{"compound": "W₃N₅", "space_group": "No. 12", "measured": "W0.6N (alloy, δ_H^IV, P63): density = 10.63 g/cm³ (film, X-ray density from approximate composition)", "method": "r²SCAN", "density [g/cm³]": 11.42, "energy above competing phases [meV/atom]": 152, "cohesive energy [eV/atom]": 6.36, "states at Fermi level [per eV per atom]": 0.16}
{"compound": "ordered Ba₀.₅Ca₀.₅B₂C₂", "space_group": "No. 125", "method": "r²SCAN", "density [g/cm³]": 3.75, "energy above competing phases [meV/atom]": 14, "cohesive energy [eV/atom]": 6.30}
{"compound": "Mo₉Ge", "space_group": "No. 166", "system": "nonmagnetic calculation", "method": "r²SCAN", "density [g/cm³]": 10.05, "cohesive energy [eV/atom]": 5.45, "states at Fermi level [per eV per atom]": 0.529}
{"compound": "Y₂Mn₃Al", "space_group": "No. 166", "method": "r²SCAN", "density [g/cm³]": 5.03, "energy above competing phases [meV/atom]": 5, "cohesive energy [eV/atom]": 3.82, "states at Fermi level [per eV per atom]": 0.77}
{"compound": "FePd2", "space_group": "Fddd", "method": "r²SCAN", "density [g/cm³]": 10.34, "energy above competing phases [meV/atom]": 53, "cohesive energy [eV/atom]": 4.40, "states at Fermi level [per eV per atom]": 0.38}
{"compound": "Sr₂SnC₃", "space_group": "No. 12", "method": "r²SCAN", "density [g/cm³]": 3.97, "energy above competing phases [meV/atom]": -8, "cohesive energy [eV/atom]": 5.33, "states at Fermi level [per eV per atom]": 0.15}
{"compound": "ZnGa2SiS6", "space_group": "P1", "method": "r²SCAN+rVV10", "density [g/cm³]": 3.39, "energy above competing phases [meV/atom]": 22, "cohesive energy [eV/atom]": 3.93}
{"compound": "BaSr3Pt5", "space_group": "Pbcm", "method": "r²SCAN", "density [g/cm³]": 9.87, "energy above competing phases [meV/atom]": 9, "cohesive energy [eV/atom]": 4.90, "states at Fermi level [per eV per atom]": 0.31}